1. Hf4CdZn in No. 65: r2SCAN, with independent particles k_film(248 nm) 2.07, index of refraction of the film at 248 nm 2.04
2. Sr2RhO4 in No. 139: r2SCAN, with independent particles k_film(248 nm) 0.85, index of refraction of the film at 248 nm 2.51
3. YPd4AuAl2 in I4/mmm: r2SCAN, with independent particles k_film(248 nm) 1.92, index of refraction of the film at 248 nm 1.69
4. bcc Fe in Im-3m: r2SCAN, with independent particles k_film(248 nm) 2.60, index of refraction of the film at 248 nm 1.11
5. Ti4CO in No. 109: r2SCAN, with independent particles k_film(248 nm) 2.39, index of refraction of the film at 248 nm 1.82
6. Na2Ni3O5 in P-1: r2SCAN+U with the gap of HSE06, with independent particles k_film(248 nm) 1.26, index of refraction of the film at 248 nm 2.25
7. Rb2Cd17 in No. 166: r2SCAN, with independent particles k_film(248 nm) 1.83, index of refraction of the film at 248 nm 0.39
8. ZnTeO3 in No. 61: r2SCAN with the gap of HSE06, with independent particles k_film(248 nm) 0.20, index of refraction of the film at 248 nm 2.73
9. VCo in No. 221: r2SCAN, with independent particles k_film(248 nm) 3.27
10. L21 Co2FeAl: r2SCAN, with independent particles k_film(248 nm) 1.72, index of refraction of the film at 248 nm 1.69
11. MgMn2O4 in I41/amd: r2SCAN with the gap of HSE06, with independent particles k_film(248 nm) 0.32, index of refraction of the film at 248 nm 2.39
12. Na2Tl3Bi in No. 12: r2SCAN+rVV10, with independent particles k_film(248 nm) 1.94, index of refraction of the film at 248 nm 0.94
13. Sc2Mg3 in No. 139: r2SCAN+rVV10, with independent particles k_film(248 nm) 2.36, index of refraction of the film at 248 nm 1.35
14. RbNiAsO4 in No. 148: r2SCAN+U with the gap of HSE06, with independent particles k_film(248 nm) 0.00, index of refraction of the film at 248 nm 1.95
15. Ba2Ti6O13 in No. 12: r2SCAN+U with the gap of HSE06, with independent particles k_film(248 nm) 0.59, index of refraction of the film at 248 nm 2.84
16. Mg2V3O8 in No. 12: r2SCAN+U with the gap of HSE06, with independent particles k_film(248 nm) 0.80, index of refraction of the film at 248 nm 2.69
17. simple cubic P: r2SCAN+rVV10, with independent particles k_film(248 nm) 2.81, index of refraction of the film at 248 nm 0.77
18. SmPdIn in P-62m: r2SCAN, with independent particles k_film(248 nm) 2.27, index of refraction of the film at 248 nm 1.48
19. FeCo5Ga2 in No. 123: r2SCAN, with independent particles k_film(248 nm) 1.85, index of refraction of the film at 248 nm 1.87
20. ZrCr6Si6 in No. 191: r2SCAN, with independent particles k_film(248 nm) 2.46, index of refraction of the film at 248 nm 2.80
21. NiSn in No. 194: r2SCAN, with independent particles k_film(248 nm) 2.65, index of refraction of the film at 248 nm 1.40
22. B2 TiAl in No. 221: r2SCAN, with independent particles k_film(248 nm) 1.24, index of refraction of the film at 248 nm 1.87
23. GdPt2O4 in No. 88: r2SCAN, with independent particles k_film(248 nm) 0.83, index of refraction of the film at 248 nm 2.13
24. Th2Zn17-type Sm2Fe15Al2 in R-3m: r2SCAN, with independent particles k_film(248 nm) 2.14, index of refraction of the film at 248 nm 1.42